Simulation summary

* gas-phase dissociative electron attachment e⁻ + HfF4(NMe3) → HfF3(NMe3)⁻ + F: ωB97M-V//ωB97X-D3(BJ) (remark: not checked against measurements) thermochemical threshold energy at 0 K 6.61 eV